Calculated properties

We ran r2SCAN meta-GGA on Mn substituting for Cu at the coincidence interface of Al-terminated θ-CuAl2(001) with O-terminated α-quartz SiO2(0001) (ground-state solute site, one solute per 1.08 nm² of interface, lattice-matched at 3:5 surface cells with a 15° twist, SiO2 strained by 3.5% and -0.4%) (remark: an idealized interface, with no sites tried inside the SiO2; the partner has distorted) and found that its shortest Mn-Al distance from the solute is 2.48 Å, its shortest Mn-Cu distance from the solute is 2.64 Å, its Bader partial charge of the Mn impurity atom is -1.24 e, its Hirshfeld magnetic moment of the manganese solute is 2.77 Bohr magnetons and its site volume of the Mn solute from Voronoi tessellation is 15.0 Å^3. We ran r2SCAN meta-GGA on Ru-site Mn at the commensurate RuAl(110)/TiN(111) heterointerface, Ti-terminated on the TiN side (ground-state solute site, one solute per 1.64 nm² of interface, lattice-matched at 13:21 surface cells with a 11.3° twist, TiN strained by 1.7% and -1.2%) (remark: an idealized interface, with no sites tried inside the TiN) and found that its shortest Mn-Al distance from the solute is 2.60 Å, its shortest Mn-Ru distance from the solute is 2.77 Å, its Bader partial charge of the Mn impurity atom is 0.10 e, its Hirshfeld magnetic moment of the manganese solute is 3.40 Bohr magnetons and its site volume of the Mn solute from Voronoi tessellation is 14.0 Å^3. We ran r2SCAN meta-GGA on Mn substituting for Ni at the Σ3 (112)[1-10] symmetric tilt grain boundary in NiAl with the CsCl structure (most stable site, solute coverage of 1 atom per 0.80 nm²) and found that its shortest Mn-Al distance from the solute is 2.49 Å, its shortest Mn-Ni distance from the solute is 2.79 Å, its Bader partial charge of the Mn impurity atom is -0.68 e, its Hirshfeld magnetic moment of the manganese solute is 3.16 Bohr magnetons and its site volume of the Mn solute from Voronoi tessellation is 12.9 Å^3.